Q: What does PET-OMat-S+D3(BJ) (machine-learned potential) give for In2GaSe2S (space group Cm)?
A: The volume is 26.8 Å³ per atom.

Q: What does DFT (LDA) give for orthorhombic MgHf₂O₅ (space group Cmcm) (ε_[010] = -2.4%, uniaxial)?
A: The calculated band gap is 4.79 eV.

Q: What does DFT-PBE give for monoclinic Ba₂BiSbS₆ (space group C2/m) (ε_[100] = +3%, uniaxial)?
A: The volume is 27.9 Å³ per atom.

Q: What does DFT-PBE give for tetragonal ordered Hf₀.₅Zr₁.₅Au₃In₃ (space group I-42m) (biaxially strained by -0.8% in the (001) plane)?
A: The strain normal to the (001) plane is 0.935 %.

Task: estimate the rVV10 result for tetragonal ordered Cd₁.₅Mg₀.₅SnO₃ (space group P4mm) (external pressure of 1.5 GPa).
Answer: lattice constant a 4.110 Å, lattice constant c 11.37 Å, density 6.009 g/cm³, mean distance to the nearest neighbour 2.214 Å, shortest distance from Cd to its first shell of neighbours 2.196 Å and longest distance from Cd to its first shell of neighbours 2.251 Å

Task: estimate the PET-MAD-S 1.6+D3(BJ) (machine-learned potential) result for cubic ScAs (space group F-43m) (remark: without LO-TO splitting).
Answer: top optical phonon 256 cm⁻¹

Q: What does SevenNet-0 (machine-learned potential) give for rhombohedral ordered ZnGa₁.₅Al₀.₅O₄ (space group R-3m)?
A: The energy of formation is -2.02 eV per atom.

Q: What does DFT-r2SCAN give for tetragonal K₂HI (space group P4/mmm) (external pressure of 1 GPa)?
A: The calculated smallest direct gap is 3.520 eV.